Computed values

Task: estimate the transition-state theory on rev-vdW-DF2//r2SCAN+rVV10 result for the reaction Ru(tmm)(CO)3 → Ru(tmm)(CO)2* + CO (Ru(tmm)(CO)3 = tricarbonyl(trimethylenemethane)ruthenium) at a full inhibitor layer of ethanol (bound by EtOH + OH* → C2H5O* + H2O; 5.4 per nm²) on OH-terminated amorphous Al₂O₃ (7.2 OH nm⁻²) (supercell area 1.11 nm², p_gas = 10 Pa) (remark: not checked against measurements; from a constrained structure, not a true saddle; one patch of a glass that a learned potential made; the slab has a lower form; with estimated vibrations).
Answer: log10 of the rate constant from the adsorbed state in s⁻¹ at 250 °C -35.6

Q: What does transition-state theory on optB88-vdW//r2SCAN+rVV10 give for the reaction N-H* + Si3H8 → N-SiH2(SiH3)* + SiH4 on amorphous Si₂N₂O surface terminated with 1.7 NH₂, 3.4 OH and 3.4 NH groups per nm² (supercell area 1.18 nm², p_gas = 10 Pa) (remark: r2SCAN+rVV10 missed its lab check on sticking probabilities; its edge-sharing tetrahedra may be unusually reactive; one patch of a glass that a learned potential made; the slab has a lower form; with estimated vibrations)?
A: The log10 of the rate constant from the adsorbed state in s⁻¹ at 250 °C is -3.8.

Task: estimate the transition-state theory on optB88-vdW//r2SCAN+rVV10 result for the reaction RuCpEt(CO)2 → Ru(C5H5)Et(CO)* + CO (RuCpEt(CO)2 = dicarbonyl(cyclopentadienyl)(ethyl)ruthenium) at a full inhibitor layer of (dimethylamino)trimethylsilane (bound by SiMe3(NMe2) + H* → SiC3H9* + C2H7N; 2.8 per nm²) on OH-terminated amorphous SiO₂ (4.1 OH nm⁻²) (supercell area 1.45 nm², p_gas = 10 Pa) (remark: not checked against measurements; from a constrained structure, not a true saddle; one patch of a glass that a learned potential made; the slab has a lower form; with estimated vibrations).
Answer: log10 of the rate constant from the adsorbed state in s⁻¹ at 250 °C -31.8

Task: estimate the transition-state theory on optB88-vdW//r2SCAN+rVV10 result for the reaction O-H* + Ru(tmm)(CO)3 → O-Ru(CO)3(tmm·H)* (Ru(tmm)(CO)3 = tricarbonyl(trimethylenemethane)ruthenium) at a full inhibitor layer of acetic acid (bound by AcOH + OH* → C2H3O2* + H2O; 6.7 per nm²), less one molecule per cell, on OH-terminated amorphous HfO₂ (6.7 OH nm⁻²) (supercell area 1.19 nm², p_gas = 10 Pa) (remark: not checked against measurements; a surface atom is drawn up, over an unknown barrier; an unconfirmed saddle; one patch of a glass that a learned potential made; with estimated vibrations).
Answer: log10 of the rate constant from the adsorbed state in s⁻¹ at 250 °C -1.6

Task: estimate the transition-state theory on optB88-vdW//r2SCAN+rVV10 result for the reaction Hf(NMe2)4 → Hf(NMe2)3* + NMe2* (Hf(NMe2)4 = tetrakis(dimethylamido)hafnium) at a full inhibitor layer of methanesulfonic acid (bound by MeSO3H → CH3SO3* + ½ H2; 5.7 per nm²), less one molecule per cell, on clean Ru(0001) (supercell area 1.57 nm², p_gas = 10 Pa) (remark: not checked against measurements; from a constrained structure, not a true saddle; with estimated vibrations).
Answer: log10 of the rate constant from the adsorbed state in s⁻¹ at 250 °C -32.5

Q: What does transition-state theory on rev-vdW-DF2//r2SCAN+rVV10 give for the reaction Mo(cht)(CO)3 → C10H7MoO3* + H* (by C-H scission; Mo(cht)(CO)3 = tricarbonyl(cycloheptatriene)molybdenum) at a full inhibitor layer of 3-hexyne (bound by hexyne → C6H9* + ½ H2; 3.4 per nm²), less one molecule per cell, on clean W(110) (supercell area 1.48 nm², p_gas = 10 Pa) (remark: not checked against measurements; from a constrained structure, not a true saddle; other bonds change too; the top may be a constrained point on the way into the layer; with estimated vibrations)?
A: The log10 of the rate constant from the adsorbed state in s⁻¹ at 250 °C is 0.0.

Q: What does transition-state theory on HSE06-D3(BJ)//r2SCAN+rVV10 give for the reaction N-H* + HfCl4 → N-HfCl3* + HCl at a full inhibitor layer of butyltrihydroxysilane (bound by Si(nBu)(OH)3 + NH2* → SiC4H11O3* + NH3; 3.4 per nm²), less one molecule per cell, on amorphous Si3N4 with 4.3 NH2 and 4.3 NH per nm² (1.16 nm² cell, gas at 10 Pa) (remark: not checked against measurements; an unconfirmed saddle; its edge-sharing tetrahedra may be unusually reactive; one patch of a glass that a learned potential made; the reference layer relaxed to a lower form; the slab has a lower form; with estimated vibrations)?
A: The log10 of the rate constant from the adsorbed state in s⁻¹ at 250 °C is -4.6.

Q: What does transition-state theory on optB88-vdW//r2SCAN+rVV10 give for the reaction [C6H6N]* + Mo(C6H6)2 → [C6H6N]Mo(C6H6)* + C6H6 at a full inhibitor layer of aniline (bound by aniline → C6H6N* + ½ H2; 4.5 per nm²) on bare TiN(100) slab (supercell area 1.78 nm², p_gas = 10 Pa) (remark: not checked against measurements; a structure isn't fully relaxed; from a constrained structure, not a true saddle; with estimated vibrations)?
A: The log10 of the rate constant from the adsorbed state in s⁻¹ at 250 °C is -42.7.

Task: estimate the transition-state theory on optB88-vdW//r2SCAN+rVV10 result for the reaction O-[C4H12NSi]* + Hf(NMe2)4 → O-Hf(NMe2)3* + [C4H12NSi]NMe2 (Hf(NMe2)4 = tetrakis(dimethylamido)hafnium) at a full inhibitor layer of bis(dimethylamino)dimethylsilane (bound by SiMe2(NMe2)2 + H* → SiC4H12N* + C2H7N; 1.4 per nm²) on Cu₂O(100) slab with 5.6 bridge-bonded OH per nm² (native Cu oxide model) (supercell area 1.43 nm², p_gas = 10 Pa) (remark: not checked against measurements; a higher saddle may lie on the way; an unconfirmed saddle; other bonds change too; with estimated vibrations).
Answer: log10 of the rate constant from the adsorbed state in s⁻¹ at 250 °C -6.9

Task: estimate the transition-state theory on rev-vdW-DF2//r2SCAN+rVV10 result for the reaction SiMe(NMe2)3 → C7H20N3Si* + H* (by C-H scission; SiMe(NMe2)3 = tris(dimethylamino)(methyl)silane) on clean Mo(110) (supercell area 1.12 nm², p_gas = 10 Pa) (remark: this method missed its lab check on sticking probabilities; with estimated vibrations).
Answer: log10 of the rate constant from the adsorbed state in s⁻¹ at 250 °C 10.0

Q: What does transition-state theory on optB88-vdW//r2SCAN+rVV10 give for the reaction [C8H17S]* + Ru(tmm)(CO)3 → [C8H17S]Ru(tmm)(CO)2* + CO (Ru(tmm)(CO)3 = tricarbonyl(trimethylenemethane)ruthenium) at a full inhibitor layer of 1-octanethiol (bound by OctSH → C8H17S* + ½ H2; 6.1 per nm²) on clean Cu(111) (supercell area 1.48 nm², p_gas = 10 Pa) (remark: not checked against measurements; from a constrained structure, not a true saddle; with estimated vibrations)?
A: The log10 of the rate constant from the adsorbed state in s⁻¹ at 250 °C is -77.2.

Q: What does transition-state theory on optB88-vdW//r2SCAN+rVV10 give for the reaction Ge2H6 → GeH3* + GeH3* on Ge(100)-p(2×2) (bare surface, buckled dimers) (supercell area 1.28 nm², p_gas = 10 Pa) (remark: r2SCAN+rVV10 missed its lab check on sticking probabilities; a lower path may exist; with estimated vibrations)?
A: The log10 of the rate constant from the adsorbed state in s⁻¹ at 250 °C is 5.3.